Calculations on the Pt(111)/wz-AlN(0001)/Pt(111) heterostructure under short-circuit conditions (8 cation planes thick, fcc Pt strained to fit the film, single domain, with 1/3 F added for each outermost cation at its top interface, at the top electrode) with PBEsol on r²SCAN+rVV10 geometries (remark: the same calculation in r2SCAN+rVV10 missed its lab check; an electrode reconstructed; an interface reacted; includes any change in the interface's bonding) yield a Φn(P away from electrode) − Φn(P toward electrode) of 0.17 eV.

Calculations on an MFM capacitor at V = 0 (film: Pca21 HfO2 (001), both electrodes: W (110)) (8 cation planes thick, bcc W strained to fit the film, abrupt single-domain model, polarization counted from cubic fluorite, with 1/2 O removed and 1/2 N added for each outermost cation at its top interface, at the top electrode) with TASK on r²SCAN+rVV10 geometries (remark: the same calculation in r2SCAN+rVV10 missed its lab check; includes any change in the interface's bonding) yield a Φn(P away from electrode) − Φn(P toward electrode) of 0.50 eV.